Computed values

Compound & Space group & Case & Theory & Remark & Result \\
\hline
an O vacancy with added F near the interface of amorphous HfO2 on amorphous SiO2 (model 2) & - & 1.0 Å into the amorphous HfO2 from interface 1 & HISS & one site in one model; a lower structure may be missing; not checked against measurements & binding energy (positive if bound) relative to a free F atom (Fermi level at the VBM of amorphous HfO2) 2.81 eV; binding energy (positive if bound) relative to a free F atom (Fermi level at mid-gap of amorphous HfO2) 5.99 eV \\
theta-Al2O3 & C2/m & N on O's site next to interstitial H, charge -1, spin 1/2, on the O site with 3 Al at a mean 1.83 Å, about Cs symmetry, nucleus: Al with 6 O at 1.78 to 2.03 Å, 4.69 Å from the atom with the most spin & PBEsol on HSE06 geometries & this charge is never the stable one & quadrupole coupling eQVzz/h of ²⁷Al -7.93 MHz; net spin on the atom (in its Voronoi cell) 0.013 electrons \\
Al(CH3)3 adsorbed on Ru(0001) precovered with 9.8 O per nm² & - & 1.02 nm² cell & RPBE//rev-vdW-DF2 & the same calculation in rev-vdW-DF2 missed its lab check on clean surfaces; an adsorbed state may be short-lived & adsorption energy (negative if bound) 0.29 eV; change in adsorption energy from the clean surface (positive if weaker) 0.65 eV \\
Ta (tantalum metal) & Im-3m & diffusion of interstitial Ar & RPBE + harmonic transition-state theory on rescaled r2SCAN geometries and vibrations & not checked against measurements; most of the impurity would be trapped at vacancies, so a measured diffusivity would be lower & log10 of the diffusivity in m²/s (100 °C) -13.7; log10 of the diffusivity in m²/s (400 °C) -10.7; log10 of the diffusivity in m²/s (800 °C) -9.4; activation energy of diffusion (Arrhenius slope at 400 °C) 0.50 eV; log10 of the diffusion prefactor D0 in m²/s (400 °C) -7.0 \\
amorphous SiO2 with 4.1 OH per nm² & - & band of the rock of CH3 bonded to N (mixed with the rock of CH3 bonded to C; rock of CH2 bonded to C and N; the lower in wavenumber of 2 such; 4 modes per cell) at the reacting site before the step (O)2Hf(NEtMe)2* + H2O → (O)2Hf(NEtMe)(OH)* + HNEtMe (earlier: Hf(NEtMe)4 binds at O-H and loses NEtMe as HNEtMe, then the grafted group loses NEtMe as HNEtMe to another O-H), 1.5 nm² cell & r2SCAN+rVV10 & such values missed their lab check in r2SCAN+rVV10; one small patch, and a learned potential made the glass & harmonic wavenumber of the band's lowest mode 1103 cm-1; harmonic wavenumber of the band's highest mode 1161 cm-1; harmonic wavenumber (as seen by a field normal to the surface) 1132 cm-1; harmonic wavenumber (as seen by a field parallel to the surface) 1143 cm-1 \\
clean GaAs(111)A-2×2 & - & reaction P2(g) → P2* (adsorption of a growth species), 1.66 nm² cell & RPBE//r2SCAN+rVV10 & not checked against measurements & adsorption energy (negative if bound) -0.18 eV \\
4H-carborundum & P63mc & Al–vacancy complex (Al_Si–V_C), on the hexagonal site of Si and the quasi-cubic site of C, magnetic moment 0 μB at charge -1 and 1 μB at charge -2, metastable configuration at charge -1 & DD-r2SCAN & the spin is unsure; a lower electronic state was found; such values missed their lab check & emission width at 0 K (hole capture at charge -2) 0.38 eV \\
diffusion of the pair of substitutional Sn and a vacancy on Ni sites along the (011) twin boundary in MnP-type NiSi & - & - & DFT (PBEsol) & not checked against measurements; the defect's lowest form includes an antisite, and might come apart & segregation energy from the same defect in bulk NiSi (negative if bound) -0.71 eV \\
Co at the coincidence interface of Ir(111) with Al-terminated α-Al2O3(0001) & - & most stable site, one solute atom per 0.77 nm², matched at 3:1 surface cells, rotated by 30°, Al2O3 strained by -1.1% and -1.1% & DFT (r2SCAN) & an idealized interface, with no sites tried inside the Al2O3 & shortest Co-Ir distance from the solute 2.65 Å; Bader charge of the Co solute 0.67 e; Hirshfeld magnetic moment of the Co solute 2.07 μB; Voronoi volume of the Co solute 13.6 Å³ \\
ordered Hf0.5Zr0.5O2 & Pc & Ga–Y complex (Ga_Hf–Y_Hf), polar orthorhombic phase, Hf and Zr in alternate (001) planes, charge -1, spin 1/2, about C1 symmetry, nucleus: Ga with 6 O at 1.95 to 2.10 Å, part of the defect, 1.95 Å from the atom with the most spin & hybrid DFT (HSE06) & a lower, rearranged state exists & net spin on the atom (in its Voronoi cell) -0.011 electrons; net s spin on the atom (in its PAW sphere) -0.006 electrons; net p spin on the atom (in its PAW sphere) -0.008 electrons \\
N(Si)2 dangling-bond defect near the interfaces of Si3N4 with the polar faces of Al0.25Ga0.75N & - & 4.8 Å into the amorphous Si3N4 from interface 2, the N face, (000-1), of Al0.25Ga0.75N against Si3N4, total charge 0, reaction: N-H + H′2 → N-H′ + HH′ & HISS & one path at one site in one model; more than one step, with one saddle converged; HSE06 and r2SCAN have different tops; not checked against measurements & energy of the transition state relative to the neutral passivated site alone and H2 in the gas 1.62 eV \\
amorphous oxide with a metal composition of In:Ga:Zn = 2:3:1 & - & O atom (bonded to 1 In, 1 Ga and 1 Zn; 3.49 Å from the defect) at an O vacancy holding two H (charge 0; as two H on metals; the missing O was bonded to 1 In and 2 Ga; nearest metals Ga at 2.0 Å, In at 2.1 Å, Ga at 2.5 Å, In at 3.0 Å and Ga at 3.4 Å) & HSE06 on r2SCAN geometries & such values missed their lab check; a learned potential made the glass & quadrupole coupling C_Q of ¹⁷O 4.52 MHz \\